Calculations on the copper-nitrogen pair (Cu<sub>Zn</sub>–N<sub>O</sub>) in B4 ZnO (charge -1, spin 1/2, about C3v symmetry, nucleus: Zn with 4 O at 1.95 to 1.98 Å, 3.25 Å from the atom with the most spin, mean of 3 alike) with DD-PBE0 on HSE06 geometries yield a ⁶⁷Zn quadrupolar coupling constant C<sub>Q</sub> of -2.91 MHz and an integrated spin magnetization in the atom's Voronoi volume of 0.002 electrons.
With HSE06, we obtain for the zinc-zirconium pair (Zn<sub>Ga</sub>–Zr<sub>Ga</sub>) in beta-Ga<sub>2</sub>O<sub>3</sub> (charge +1, spin 1/2, on the Ga site with 4 O at a mean 1.84 Å and the Ga site with 6 O at a mean 2.00 Å, about C1 symmetry, nucleus: Zn with 4 O at 1.90 to 1.98 Å, part of the defect, 1.98 Å from the atom with the most spin) a ⁶⁷Zn quadrupolar coupling constant C<sub>Q</sub> of 20.7 MHz, a η of 0.66, an integrated spin magnetization in the atom's Voronoi volume of 0.003 electrons, a site-projected net spin of s character (PAW sphere) of -0.003 electrons, a p-orbital spin population in the atom's PAW sphere of -0.005 electrons and a d contribution to the site's PAW-sphere spin magnetisation of 0.010 electrons.
With DD-PBE0 on HSE06 geometries, we obtain for the magnesium-zinc pair (Mg<sub>Al</sub>–Zn<sub>Al</sub>) in alpha-Al<sub>2</sub>O<sub>3</sub> (charge -1, spin 1/2, about C1 symmetry, nucleus: Zn with 6 O at 1.92 to 2.13 Å, part of the defect, 2.08 Å from the atom with the most spin) (remark: HSE06, which gave the structure, may spread the hole too far) a ⁶⁷Zn quadrupolar coupling constant C<sub>Q</sub> of 25.6 MHz and an integrated spin magnetization in the atom's Voronoi volume of 0.085 electrons.
With DD-PBE0 on HSE06 geometries, we obtain for the zinc-vacancy pair (Zn<sub>Sn</sub>–V<sub>O</sub>) in rutile SnO<sub>2</sub> [P4<sub>2</sub>/mnm, tetragonal] (charge +1, spin 1/2, about Cs symmetry, nucleus: Zn with 4 O at 1.93 to 2.07 Å, part of the defect, 2.3 Å from the atom with the most spin) a ⁶⁷Zn quadrupolar coupling constant C<sub>Q</sub> of 26.7 MHz and an integrated spin magnetization in the atom's Voronoi volume of -0.004 electrons.